According to DFT (PBEsol), a neutral H interstitial in tetragonal Zr4GeSi (P4/mcc) (24-atom cell) has a density of states within about 0.4 eV of the Fermi level of 0.523 states/eV per atom.

According to DFT (r2SCAN), the neutral Ca self-interstitial in tetragonal Pd2La2Ca (P4/mbm) (30-atom cell) has a density of states within about 0.4 eV of the Fermi level of 0.831 states/eV per atom.

At the DFT (r2SCAN) level, a Mn dopant on a Ni site (site 3 of 4) in monoclinic Bi3In3Ni4 (Pm) (25% Mn) shows a density of states within about 0.4 eV of the Fermi level of 0.551 states/eV per atom, a spin polarisation near the Fermi level of -10.41 %, a net spin moment of the cell of 3.969 μB and a largest spin moment on one atom of 3.753 μB.

According to MS-PBEl, hexagonal TiHfN2 (P63/mmc) has a density of states within about 0.4 eV of the Fermi level of 0.125 states/eV per atom.

At the HISS level, rhombohedral Au3BaSi (R3) shows a density of states within about 0.4 eV of the Fermi level of 0.293 states/eV per atom.

At the rVV10 level, trigonal Mo2Nb2S3Se5 (P3m1) shows a density of states within about 0.4 eV of the Fermi level of 0.458 states/eV per atom.

According to HSEsol, A15 Nb3Te has a density of states within about 0.4 eV of the Fermi level of 0.389 states/eV per atom.

At the hybrid DFT (HSE06) level, trigonal Al2NbSr3O9 (P-3m1) shows a density of states within about 0.4 eV of the Fermi level of 0.292 states/eV per atom, a shear modulus (Hill average) of 96.99 GPa, a Young's modulus (Hill average) of 245.9 GPa, an elastic constant C11 of 309.4 GPa, an elastic constant C12 of 119.5 GPa and an elastic constant C13 of 98.77 GPa.

According to r2SCAN+D3(BJ), a Sb dopant on a S site (site 2 of 3) in monoclinic Ta2PtS6 (C2/m) (1 in 18) has a density of states within about 0.4 eV of the Fermi level of 0.195 states/eV per atom.

According to DFT (LDA), a Ge dopant on a P site (site 1 of 3) in monoclinic Al6Ga2N5P3 (Cm) (1 in 9) has a density of states within about 0.4 eV of the Fermi level of 0.113 states/eV per atom.

According to HISS, Fe5Si3 (P63/mcm) has a density of states within about 0.4 eV of the Fermi level of 0.191 states/eV per atom, a spin polarisation near the Fermi level of -9.72 % and a largest spin moment on one atom of 2.623 μB. Experimentally, Fe5Si3 (P63/mcm) has an ordered moment of 1.55 μB (Mn5Si3 type, for Fe, other of two inequivalent Fe sites).

At the r2SCAN+rVV10+SOC level, a Li dopant on a Sn site in A15 SnTa3 (1 in 8) shows a density of states within about 0.4 eV of the Fermi level of 1.019 states/eV per atom.